formula  case  theory  remark  peak cross-section of the O K-edge absorption (1st of 4 peaks) [Mb]  peak cross-section of the O K-edge absorption (2nd of 4 peaks) [Mb]  peak cross-section of the O K-edge absorption (3rd of 4 peaks) [Mb]  peak cross-section of the O K-edge absorption (4th of 4 peaks) [Mb]
InGaZnO4 in a low-density amorphous state at 4.75 g/cm³  O atom (neighbours Zn at 2.05 Å (which has 4 O), Zn at 2.05 Å (4 O), In at 2.10 Å (5 O), In at 2.21 Å (5 O)), sample 4, generated by quenching, no defect introduced, smeared by 1 eV, energy axis anchored to the peak position measured for ZnO  r²SCAN with half a core hole  not checked against measurements; a learned potential made the glass  0.92  1.14  1.03  0.46